First-principles data

RPBE//rev-vdW-DF2 predicts that CH₃OH* dissociation to CH₂OH* + H* on Cl/Mo(110) with 8.9 Cl atoms/nm² (slab cell with a surface area of 1.12 nm²) (remark: the layer rearranges into a higher form than its reference, and a lower one may exist; the reactant is unbound in this method, so this means little) has an activation energy from the adsorbed reactant of 2.31 eV.
r2SCAN+rVV10//rev-vdW-DF2 predicts that breakdown of CCHCHCC already adsorbed on iridium (100) into CCHCHC* and adsorbed C (remark: the same calculation in rev-vdW-DF2 missed its lab check) has an activation energy from the adsorbed reactant of 1.50 eV.
rev-vdW-DF2 predicts that the SiH₂N(CH₃)₂–H bond-breaking step SiH₃N(CH₃)₂* → SiH₂N(CH₃)₂* + H* on Si-terminated CoSi₂(111) with 3.4 acac nm⁻² preadsorbed (1.49 nm² cell, acac: acetylacetonate) (remark: this method missed its lab check on clean surfaces' barriers; the surface itself rearranges; the layer rearranges into a lower form than its reference; an adsorbed state may be short-lived; it may split as it lands; the layer has a lower arrangement that the search missed; counts from the reactant's rearranged layer; the top may be too high, as its layer is in a higher form than the reactant's) has an activation energy from the adsorbed reactant of 1.12 eV.
optB88-vdW//rev-vdW-DF2 predicts that AlHF₂(a) → AlF₂(a) + H(a) on the Al-terminated (101̄1) face of Ni₂Al₃ (remark: the same calculation in rev-vdW-DF2 missed its lab check) has an activation energy from the adsorbed reactant of 0.51 eV and an Ea,app (from the gas-phase reactant) of -1.92 eV.
r2SCAN+rVV10//rev-vdW-DF2 predicts that the formation of Co(CH₂CHCH)(CO)₃* and H* from Co(CH₂CHCH₂)(CO)₃* on the Co/Si-terminated CoSi(100) slab at an initial coverage of 14.1 Si* per nm² (slab cell with a surface area of 1.56 nm²) (remark: the same calculation in rev-vdW-DF2 missed its lab check on clean surfaces' barriers; the surface itself rearranges; the slab's lower magnetic state isn't used) has an activation energy from the adsorbed reactant of 1.27 eV.
optB88-vdW//rev-vdW-DF2 predicts that the reaction AlH(acac)* → Al(acac)* + H* on Al/Cu-terminated η2-CuAl(001) (axes b < c < a) (acac: acetylacetonate) (remark: the same calculation in rev-vdW-DF2 missed its lab check) has an activation energy from the adsorbed reactant of 1.22 eV.
rev-vdW-DF2 gives the reaction SiCl3I* → SiCl3* + I* on Si/Ti-terminated C54-TiSi2(131) (axes a < b < c) (remark: this method missed its lab check; an adsorbate has partly split; it probably has a faster way to split) an activation energy from the adsorbed reactant of 0.19 eV.
r2SCAN+rVV10//rev-vdW-DF2 gives the SiCl₄* → SiCl₃* + Cl* step on Ni/Si-terminated NiSi(111) carrying 1.3 preadsorbed N,N'-diisopropylacetamidinate (iPr-amd) ligands per nm² (1.54 nm² cell, iPr-amd: N,N'-diisopropylacetamidinate) (remark: the same calculation in rev-vdW-DF2 missed its lab check on clean surfaces' barriers; DFT didn't follow the whole path) an activation energy from the adsorbed reactant of 0.50 eV and an Ea,app (from the gas-phase reactant) of 0.03 eV.
optB88-vdW//rev-vdW-DF2 predicts that the conversion of adsorbed dicarbonyl(cyclopentadienyl)ethylruthenium to Ru(CH3CH)Cp(CO)2* + H* on Ru(0001) precovered by 7.5 NH per nm² (slab cell with a surface area of 1.59 nm²) (remark: the same calculation in rev-vdW-DF2 missed its lab check on clean surfaces' barriers; the layer has a lower arrangement that the search missed; only an estimate, as no saddle converged) has an activation energy from the adsorbed reactant of 0.82 eV, an Ea,app (from the gas-phase reactant) of -1.08 eV and a TS energy shift, covered minus clean surface, gas-referenced of 1.21 eV.
r2SCAN+rVV10//rev-vdW-DF2 gives the reaction Ta(N(CH3)2)5(NH2)* → Ta(HN(CH3)2)(N(CH3)2)4(NH)* on N-terminated ε-TaN(10-11) (remark: the same calculation in rev-vdW-DF2 missed its lab check; only an estimate, as no saddle converged; further bonds break past the saddle) an activation energy from the adsorbed reactant of 1.42 eV.
optB88-vdW//rev-vdW-DF2 gives the reaction Al(C2H5)(Cp)* → Al(C2H5)* + (Cp)* on Al-terminated NiAl(100) (remark: the same calculation in rev-vdW-DF2 missed its lab check; an adsorbate's ring lies on the surface, and has nearly left its metal) an activation energy from the adsorbed reactant of 0.43 eV.
rev-vdW-DF2 predicts that the reaction Pt(CH2)(CH3)2(Cp)* → Pt(CH3)2(Cp)* + CH2* on Pt(111) (remark: this method missed its lab check; an adsorbate's ring lies on the surface, and has nearly left its metal) has an activation energy from the adsorbed reactant of 0.25 eV.
optB88-vdW//rev-vdW-DF2 predicts that the bond scission of adsorbed BH₂F that gives BH₂* and F* on rhodium (100) (remark: the same calculation in rev-vdW-DF2 missed its lab check; the path may rise further; only an estimate, as no saddle converged; further bonds break past the saddle; the top lies below the separated reactants or products) has an activation energy from the adsorbed reactant of -0.02 eV and an Ea,app (from the gas-phase reactant) of -0.16 eV.
r2SCAN+rVV10//rev-vdW-DF2 gives Si₃H₈* dissociation to SiH₃SiHSiH₃* + H* on the (112) face of Si-terminated tetragonal MoSi₂ carrying 4.0 N(CH₃)₂ per nm² (slab cell with a surface area of 1.24 nm²) (remark: the same calculation in rev-vdW-DF2 missed its lab check on clean surfaces' barriers) an activation energy from the adsorbed reactant of 1.15 eV, a reverse reaction barrier with respect to separately adsorbed products of 1.30 eV, an Ea,app (from the gas-phase reactant) of 0.68 eV and a TS energy shift, covered minus clean surface, gas-referenced of 0.87 eV.
optB88-vdW//rev-vdW-DF2 predicts that the reaction Zr(C2H5)I3* → ZrI3* + C2H5* on Al-terminated D023-ZrAl3(110) (remark: the same calculation in rev-vdW-DF2 missed its lab check) has an activation energy from the adsorbed reactant of 0.54 eV.
r2SCAN+rVV10//rev-vdW-DF2 gives cyclo[CCHCHCHCH]* → CHCHCHCHC* on the Al/Ru-terminated (110) surface of RuAl (remark: the same calculation in rev-vdW-DF2 missed its lab check; the slab's lower magnetic state isn't used) an activation energy from the adsorbed reactant of 0.51 eV.
optB88-vdW//rev-vdW-DF2 gives the reaction SiH3CH3* → CH3* + SiH3* on Ni-terminated δ-Ni2Si(100) (axes b < a < c) precovered with 7.6 CH3 per nm² (slab cell with a surface area of 1.05 nm²) (remark: the same calculation in rev-vdW-DF2 missed its lab check on clean surfaces' barriers; the layer rearranges into a higher form than its reference, and a lower one may exist; the search may have missed a lower arrangement of the layer; only an estimate, as no saddle converged) an activation energy from the adsorbed reactant of 2.50 eV, a reverse reaction barrier with respect to separately adsorbed products of 1.02 eV and an Ea,app (from the gas-phase reactant) of 2.17 eV.
RPBE//rev-vdW-DF2 gives MoOCl₃* → MoOCl₂* + Cl* on Si-terminated Mo₃Si(110) with 17.7 Si/nm² preadsorbed (slab cell with a surface area of 1.35 nm²) (remark: the surface itself rearranges; an adsorbed state may be short-lived; the layer rearranges into a higher form than its reference, and a lower one may exist; the search may have missed a lower arrangement of the layer; only an estimate, as no saddle converged) an activation energy from the adsorbed reactant of 0.18 eV.
optB88-vdW//rev-vdW-DF2 gives the reaction HCl* → Cl* + H* on Ru/Si-terminated CsCl-type RuSi(110) precovered with 6.2 P per nm² (slab cell with a surface area of 0.97 nm²) (remark: the same calculation in rev-vdW-DF2 missed its lab check on clean surfaces' barriers) an activation energy from the adsorbed reactant of 0.25 eV and an Ea,app (from the gas-phase reactant) of -0.06 eV.